Calculations on S on Si's site next to Sn on Si's site in diamond cubic Si (space group Fd-3m) (charge +1, spin 1/2, about C3v symmetry, nucleus: Si with 4 Si at 2.35 to 2.36 Å, 8.12 Å from the atom with the most spin, mean of 3 alike) with PBEsol on HSE06 geometries (remark: probably depends on the cell's size; the isotropic part lacks core polarization) yield a ²⁹Si Fermi contact term of -11.4 MHz and an anisotropic part b of the silicon-29 hyperfine interaction (where A∥ = a + 2b) of -0.23 MHz. With HSE06, we obtain for Ga on Si's site next to interstitial O in 4H-SiC (space group P63mc) (4H polytype, charge 0, spin 1/2, on the quasi-cubic site of Si, about Cs symmetry, nucleus: Si with 4 C at 1.81 to 1.88 Å, 1.81 Å from the atom with the most spin, mean of 2 alike) (remark: the isotropic part lacks core polarization) a ²⁹Si Fermi contact term of 32.6 MHz and an anisotropic part b of the silicon-29 hyperfine interaction (where A∥ = a + 2b) of 0.89 MHz.